α-quartz SiO2(10-10) with 7.6 vicinal silanols per nm², etch step (*O)3Si(OH) + HF(g) → (*O)2SiF(OH) + *OH (HF breaking the Si-O back bond), 1.31 nm² cell / transition-state theory on HSE06-D3(BJ)//r2SCAN+rVV10 with a ωB97M-V cluster correction (remark: r2SCAN+rVV10 missed its lab check on barriers) / log base 10 of the number of barrier crossings per second per open site from the gas at 25 °C and 1 Torr -22.3 / log base 10 of the number of barrier crossings per second per open site from the gas at 250 °C and 1 Torr -11.8 / log base 10 of the number of barrier crossings per second per open site from the gas at 600 °C and 1 Torr -6.2 / log base 10 of the per-second reaction rate constant of the adsorbed species at 25 °C -22.2 / log base 10 of the per-second reaction rate constant of the adsorbed species at 250 °C -7.4 / log base 10 of the per-second reaction rate constant of the adsorbed species at 600 °C 0.5